First-principles data

tetragonal Cs₂TeF₄Br₂ (space group I4/mmm, #139)
functional: PBEsol
elastic stiffness coefficient c44: 2.07 GPa
highest zone-center phonon frequency of the computed cell: 469.2 cm⁻¹
νH: 0.382
vL (polycrystal): 2.109 km/s
transverse acoustic velocity vT in polycrystalline form: 0.922 km/s
Debye temperature from elastic constants: 98.60 K

trigonal V₄Mg₂CN (space group P-3m1, #164)
functional: MACE-MPA-0 (machine-learned potential)
elastic stiffness coefficient c44: 51.76 GPa
νH: 0.294
vL (polycrystal): 6.620 km/s
transverse acoustic velocity vT in polycrystalline form: 3.576 km/s
Debye temperature from elastic constants: 505.9 K

tetragonal PdTa₂Sb₃ (space group P-4m2, #115)
functional: PET-OMAD-S (machine-learned potential)
elastic stiffness coefficient c44: 67.80 GPa
νH: 0.316
vL (polycrystal): 4.432 km/s
transverse acoustic velocity vT in polycrystalline form: 2.297 km/s
Debye temperature from elastic constants: 282.9 K

tetragonal SnInPd (space group P4₂/mmc, #131)
functional: PET-MAD-S 1.6 (machine-learned potential)
elastic stiffness coefficient c44: 28.81 GPa
νH: 0.344
vL (polycrystal): 3.695 km/s
transverse acoustic velocity vT in polycrystalline form: 1.801 km/s
Debye temperature from elastic constants: 214.8 K

hexagonal PtInHf₄N₂ (space group P-6m2, #187)
functional: PET-OMat-S (machine-learned potential)
elastic stiffness coefficient c44: 87.84 GPa
νH: 0.292
vL (polycrystal): 4.402 km/s
transverse acoustic velocity vT in polycrystalline form: 2.384 km/s
Debye temperature from elastic constants: 313.4 K

Pt2Al (space group Fm-3m)
functional: PBEsol
elastic stiffness coefficient c44: 49.54 GPa
νH: 0.360
vL (polycrystal): 4.311 km/s
transverse acoustic velocity vT in polycrystalline form: 2.014 km/s
Debye temperature from elastic constants: 268.4 K

rhombohedral W₂Ta₅ (space group R-3m, #166)
functional: PET-OMAD-S (machine-learned potential)
elastic stiffness coefficient c44: 40.91 GPa
νH: 0.402
vL (polycrystal): 3.801 km/s
transverse acoustic velocity vT in polycrystalline form: 1.541 km/s
Debye temperature from elastic constants: 202.0 K

SnGe3Se8 (space group P-4)
functional: PET-MAD-S 1.6 (machine-learned potential)
elastic stiffness coefficient c44: 21.12 GPa
νH: 0.240
vL (polycrystal): 2.775 km/s
transverse acoustic velocity vT in polycrystalline form: 1.624 km/s
Debye temperature from elastic constants: 174.6 K

hexagonal ZnCdMgS₃ (space group P6₃mc, #186)
functional: PET-OMAD-S (machine-learned potential)
elastic stiffness coefficient c44: 16.74 GPa
νH: 0.351
vL (polycrystal): 4.895 km/s
transverse acoustic velocity vT in polycrystalline form: 2.343 km/s
Debye temperature from elastic constants: 279.5 K

hexagonal Ga₃Ag₂Ca (space group P6/mmm, #191)
functional: PET-OMAD-S (machine-learned potential)
elastic stiffness coefficient c44: 28.08 GPa
νH: 0.292
vL (polycrystal): 4.046 km/s
transverse acoustic velocity vT in polycrystalline form: 2.191 km/s
Debye temperature from elastic constants: 274.1 K

RbHgBiCl6 (space group P312)
functional: PBEsol
elastic stiffness coefficient c44: 5.17 GPa
highest zone-center phonon frequency of the computed cell: 243.8 cm⁻¹
νH: 0.346
vL (polycrystal): 2.198 km/s
transverse acoustic velocity vT in polycrystalline form: 1.067 km/s
Debye temperature from elastic constants: 110.8 K

BaHfAs2O8 (space group P-3)
functional: MACE-MPA-0+D3(BJ) (machine-learned potential)
elastic stiffness coefficient c44: 29.03 GPa
νH: 0.230
vL (polycrystal): 3.658 km/s
transverse acoustic velocity vT in polycrystalline form: 2.167 km/s
Debye temperature from elastic constants: 286.4 K

Cd3MgSTe3 (space group R3m)
functional: PET-OMAD-S (machine-learned potential)
elastic stiffness coefficient c44: 10.76 GPa
νH: 0.358
vL (polycrystal): 3.390 km/s
transverse acoustic velocity vT in polycrystalline form: 1.595 km/s
Debye temperature from elastic constants: 169.3 K

tetragonal AgRb₅O₂Te (space group P4/mmm, #123)
functional: MACE-MPA-0 (machine-learned potential)
elastic stiffness coefficient c44: 5.76 GPa
νH: 0.307
vL (polycrystal): 2.928 km/s
transverse acoustic velocity vT in polycrystalline form: 1.545 km/s
Debye temperature from elastic constants: 157.5 K

rhombohedral YCsSeTe (space group R3m, #160)
functional: PET-MAD-S 1.6 (machine-learned potential)
elastic stiffness coefficient c44: 17.93 GPa
νH: 0.254
vL (polycrystal): 3.494 km/s
transverse acoustic velocity vT in polycrystalline form: 2.007 km/s
Debye temperature from elastic constants: 200.8 K

Y2SeH4 (space group R-3m)
functional: MACE-MPA-0 (machine-learned potential)
elastic stiffness coefficient c44: 45.59 GPa
νH: 0.201
vL (polycrystal): 5.564 km/s
transverse acoustic velocity vT in polycrystalline form: 3.405 km/s
Debye temperature from elastic constants: 479.7 K

tetragonal TaGaO₄ (space group I4₁md, #109)
functional: PET-OMAD-S (machine-learned potential)
elastic stiffness coefficient c44: 100.7 GPa
νH: 0.318
vL (polycrystal): 6.422 km/s
transverse acoustic velocity vT in polycrystalline form: 3.321 km/s
Debye temperature from elastic constants: 499.6 K

tetragonal CaCsAs (space group P4/nmm, #129)
functional: PET-OMAD-S (machine-learned potential)
elastic stiffness coefficient c44: 7.78 GPa
νH: 0.268
vL (polycrystal): 3.130 km/s
transverse acoustic velocity vT in polycrystalline form: 1.762 km/s
Debye temperature from elastic constants: 177.3 K

cubic AgLuCs₂Br₆ (space group Fm-3m, #225)
functional: PBEsol
elastic stiffness coefficient c44: 8.61 GPa
νH: 0.339
vL (polycrystal): 2.797 km/s
transverse acoustic velocity vT in polycrystalline form: 1.381 km/s
Debye temperature from elastic constants: 143.3 K

tetragonal FeTi₄S₄ (space group I4/m, #87)
functional: PET-OMat-S (machine-learned potential)
elastic stiffness coefficient c44: 84.95 GPa
highest zone-center phonon frequency of the computed cell: 374.7 cm⁻¹
formation energy referenced to the I4/m phases of Ti₅S₄ and Fe₅S₄: -124.6 meV/atom
νH: 0.258
vL (polycrystal): 6.657 km/s
transverse acoustic velocity vT in polycrystalline form: 3.803 km/s

cubic Ir₂ZnS₄ (space group Fd-3m, #227)
functional: PBEsol
elastic stiffness coefficient c44: 53.12 GPa
νH: 0.315
vL (polycrystal): 4.907 km/s
transverse acoustic velocity vT in polycrystalline form: 2.551 km/s
Debye temperature from elastic constants: 327.1 K

tetragonal ZrSc₄Al (space group P4/mmm, #123)
functional: MACE-MPA-0 (machine-learned potential)
elastic stiffness coefficient c44: 51.96 GPa
νH: 0.250
vL (polycrystal): 5.388 km/s
transverse acoustic velocity vT in polycrystalline form: 3.112 km/s
Debye temperature from elastic constants: 363.0 K

Rb2NaAuO (space group P4/mmm)
functional: MACE-MPA-0 (machine-learned potential)
elastic stiffness coefficient c44: 9.47 GPa
νH: 0.264
vL (polycrystal): 2.669 km/s
transverse acoustic velocity vT in polycrystalline form: 1.511 km/s
Debye temperature from elastic constants: 162.1 K

rhombohedral Al₄PtLaGe₂ (space group R-3m, #166)
functional: SevenNet-l3i5 (machine-learned potential)
elastic stiffness coefficient c44: 28.17 GPa
νH: 0.365
vL (polycrystal): 4.620 km/s
transverse acoustic velocity vT in polycrystalline form: 2.128 km/s
Debye temperature from elastic constants: 259.6 K